Calculated properties

compound; space group; functional; volume per atom [Å^3/atom]
intermetallic Li2IrAl; F-43m; r2SCAN; 13.1
LiCaVO4; Cmcm; r2SCAN; 12.7
K3Pb3BiO6 (potassium lead bismuth oxide); R3; r2SCAN; 23.5
I2O5; C2; r2SCAN; 15.2
HfZr2Ti; P-6m2; PBE; 21.8
Ge2P2S6; R-3; r2SCAN+rVV10; 23.2
CsNb3S6; P1; r2SCAN; 26.6
intermetallic CsPd2Bi4; P4/mmm; r2SCAN+rVV10; 31.9
HfCu2Si2 (hafnium copper silicide); I4/mmm; r2SCAN; 14.0
NaNbO2(OH)2; Pnc2; r2SCAN; 10.3
AtO3H; P212121; r2SCAN+D4; 12.2
TcIrB4 (technetium iridium boride); Pmma; r2SCAN+rVV10; 9.1
Mg3Pd3SnSb2 (magnesium palladium tin antimonide); I-4m2; r2SCAN; 20.8
(SCl2)(Br2); P2/c; r2SCAN+rVV10; 29.0
K3SeBr; R3c; r2SCAN+rVV10; 41.4
Sr2SnGeO6; I4/m; HSE06; 12.0